{"compound": "CuFeCoSn2", "space_group": "Pmma", "method": "r²SCAN", "net magnetization [μB per atom]": 0.68}